Computed values

Cu2O(100) slab with 5.6 bridge-bonded OH per nm² (native Cu oxide model), reaction Ru(EtCp)2 → C14H17Ru* + H* (by C-H scission, and then H2O leaves to the gas; Ru(EtCp)2 = bis(ethylcyclopentadienyl)ruthenium) at a full inhibitor layer of acetylacetone (enol) (bound by Hacac + OH* → C5H7O2* + H2O; 2.8 per nm²), 1.43 nm² cell by HSE06-D3(BJ)//r2SCAN+rVV10 (remark: not checked against measurements) -> energy of the transition state with respect to the separated reactants 2.22 eV, activation barrier relative to the adsorbed state 2.91 eV, transition-state energy difference between the inhibited and uninhibited surfaces (inhibited − uninhibited, each at its best site) 1.78 eV, energy of the adsorbed products relative to the separated reactants 1.70 eV, overall reaction energy, separated reactants to separated products 3.35 eV